{"formula": "Pb2SSe", "sg": "Pmn2_1", "xc": "rVV10", "formation energy [eV per atom]": -0.6}
{"formula": "Mo4S3Se4Te", "sg": "P3m1", "xc": "PBE+D3(BJ)", "volume [Å³ per atom]": 19}